Computed values

[DFT (PBE)] Ti2Ag (I4/mmm), (001) surface, 18.1 Å film: workfunction = 3.89 eV
[DFT-LDA] hexagonal WVSe4 (P-6m2): density of states within about 0.4 eV of the Fermi energy = 0.383 states/eV per atom, degree of spin polarisation around E_F = -11.56 %, largest local magnetic moment (spin contribution) = 0.590 μB
[DFT (PBE)] TiAl3, (100) film, about 10 Å thick, with Ga for the outermost Al: mean nearest-neighbor separation = 2.720 angstrom, thickness between the outermost atoms = 7.773 angstrom, nearest-neighbour distance from a substitution site to the rest of the slab = 2.705 angstrom
[DFT (PBE)] rhombohedral GaAlO3 (R32), N_O center (site 2 of 2), x_N = 4.17%: a = 4.945 angstrom, c lattice constant = 13.37 angstrom, average distance from the dopant site to its 4 nearest neighbors = 1.999 angstrom, atomic volume change ΔΩ/Ω_0 = 0.589 %
[PET-OMat-S (machine-learned potential)] Fe3CoPdNi (Cm): E_form = 0.00 eV per atom
[DFT (PBEsol)] MnCoNi2B2 (Fmm2), (110) surface, 3.6 Å film (remark: doubtful): magnetic moment per atom = 0.75 μB/atom
[PBE+D3(BJ)] 1T-SnSe2 (P-3m1), sheet, 3 layers: VBM depth below vacuum = 5.90 eV
[DFT-LDA] monoclinic Ta3NbS8 (Cm), neutral V_Ta center (site 1 of 2), 24-atom simulation cell: density of states within about 0.4 eV of the Fermi energy = 0.598 states/eV per atom